Sc2Se3 (scandium(III) selenide) in Fddd, orthorhombic, Ca substituting for Sc (Ca_{Sc})
functional: the study of a defect (r2SCAN, against HSE06's band edges)
defect's formation energy in mid-gap, under the growth that favours it: 0.39 eV
defect's formation energy in mid-gap on its cheapest site, under the growth that favours it: 0.39 eV

B1 lead selenide, Zn interstitial (Zn_{i})
functional: the study of a defect (r2SCAN+rVV10, against HSE06's band edges)
defect's formation energy in mid-gap, under the growth that favours it: 0.92 eV
interstitial's formation energy in mid-gap, from its element: 0.60 eV

GaAl3O6 in P-1, Mg on Ga's site
functional: the study of a defect (r2SCAN, against HSE06's band edges, with one trapped carrier's self-interaction removed)
defect's formation energy in mid-gap, under the growth that favours it: 0.88 eV

Ta9VO25 in I-4, tetragonal, Ru substituting for vanadium (Ru_{V})
functional: the study of a defect (r2SCAN, against HSE06's band edges)
defect's formation energy in mid-gap, under the growth that favours it: 1.13 eV

InAlP2 in P-4m2, Cd on In's site
functional: the study of a defect (r2SCAN, against HSE06's band edges)
defect's formation energy in mid-gap, under the growth that favours it: 0.23 eV

Sn(SCN)F in Pnma, orthorhombic, Cu interstitial (Cu_{i})
functional: the study of a defect (r2SCAN+rVV10, against HSE06's band edges)
defect's formation energy in mid-gap, under the growth that favours it: 1.57 eV
interstitial's formation energy in mid-gap, from its element: 1.27 eV

BeZnSi2As4 in I-4, tetragonal, Ge substituting for As (Ge_{As})
functional: the study of a defect (r2SCAN, against HSE06's band edges)
defect's formation energy in mid-gap, under the growth that favours it: 0.63 eV
defect's formation energy in mid-gap on its cheapest site, under the growth that favours it: 0.63 eV

BiCoC3O3 in I41/amd, tetragonal, Pb substituting for Bi (Pb_{Bi})
functional: the study of a defect (r2SCAN+rVV10, against HSE06's band edges)
defect's formation energy in mid-gap, under the growth that favours it: 0.61 eV

BiTa7O19 in P-6c2, hexagonal, Li interstitial (Li_{i})
functional: the study of a defect (r2SCAN, against HSE06's band edges)
defect's formation energy in mid-gap, under the growth that favours it: 0.05 eV
interstitial's formation energy in mid-gap, from its element: -2.61 eV

Sr2LaBiO6 in P21/c, O vacancy
functional: the study of a defect (r2SCAN, against HSE06's band edges)
defect's formation energy in mid-gap, under the growth that favours it: 1.21 eV

Ag3SbS4 in Pmn21, orthorhombic, Ti substituting for Ag (Ti_{Ag})
functional: the study of a defect (r2SCAN, against HSE06's band edges)
defect's formation energy in mid-gap, under the growth that favours it: 1.84 eV

CdZnS2 in P-4m2, tetragonal, Ge substituting for S (Ge_{S})
functional: the study of a defect (r2SCAN, against HSE06's band edges)
defect's formation energy in mid-gap, under the growth that favours it: 2.43 eV

Ag2CdSiS4 in Pmn21, interstitial O
functional: the study of a defect (r2SCAN, against HSE06's band edges)
defect's formation energy in mid-gap, under the growth that favours it: 2.40 eV
interstitial's formation energy in mid-gap, from its element: -0.88 eV

BeGeN2 in Pna21, orthorhombic, Co interstitial (Co_{i})
functional: the study of a defect (r2SCAN, against HSE06's band edges)
defect's formation energy in mid-gap, under the growth that favours it: 5.87 eV
interstitial's formation energy in mid-gap, from its element: 5.66 eV

stannite CuZn2InS4 in I-42m, tetragonal, Fe substituting for In (Fe_{In})
functional: the study of a defect (r2SCAN, against HSE06's band edges)
defect's formation energy in mid-gap, under the growth that favours it: 0.39 eV

La3YO6 in R-3, Rb on La's site
functional: the study of a defect (r2SCAN, against HSE06's band edges, with one trapped carrier's self-interaction removed)
defect's formation energy in mid-gap, under the growth that favours it: 0.38 eV

Bi2OS2 in P4/nmm, tetragonal, Pd interstitial (Pd_{i})
functional: the study of a defect (r2SCAN+rVV10, against HSE06's band edges)
defect's formation energy in mid-gap, under the growth that favours it: 0.98 eV
interstitial's formation energy in mid-gap, from its element: 0.61 eV

Ag2InBSe4 in I-4, tetragonal, Mg interstitial (Mg_{i})
functional: the study of a defect (r2SCAN, against HSE06's band edges)
defect's formation energy in mid-gap, under the growth that favours it: 2.74 eV
interstitial's formation energy in mid-gap, from its element: -0.10 eV

Ti2ON2 in P1, Y on Ti's site
functional: the study of a defect (r2SCAN, against HSE06's band edges)
defect's formation energy in mid-gap, under the growth that favours it: 2.68 eV

Y3BiO6 in R-3, rhombohedral, Hg substituting for Bi (Hg_{Bi})
functional: the study of a defect (r2SCAN, against HSE06's band edges)
defect's formation energy in mid-gap, under the growth that favours it: -0.64 eV

Sn3O4 in P21/c, W on Sn's site
functional: the study of a defect (r2SCAN+rVV10, against HSE06's band edges)
defect's formation energy in mid-gap, under the growth that favours it: 0.60 eV

In4AsP3 in P-43m, cubic, Li interstitial (Li_{i})
functional: the study of a defect (r2SCAN+rVV10, against HSE06's band edges)
defect's formation energy in mid-gap, under the growth that favours it: -0.05 eV
interstitial's formation energy in mid-gap, from its element: -0.98 eV

HgGaSbTe in R3m, interstitial Cl
functional: the study of a defect (r2SCAN+rVV10, against HSE06's band edges)
defect's formation energy in mid-gap, under the growth that favours it: 1.75 eV
interstitial's formation energy in mid-gap, from its element: -0.16 eV

ilmenite-type zinc metatitanate in R-3, rhombohedral, Na interstitial (Na_{i})
functional: the study of a defect (r2SCAN, against HSE06's band edges)
defect's formation energy in mid-gap, under the growth that favours it: 1.41 eV
interstitial's formation energy in mid-gap, from its element: -0.07 eV